Calculated properties

| compound | symmetry | method | result |
|---|---|---|---|
| Li3NaCs8Ge12As4 | R3 | DFT-r2SCAN | net magnetization 0.00 Bohr magnetons per atom |
| Y3O3TeI | P4/nmm | DFT-r2SCAN | E_form -3.16 eV per atom |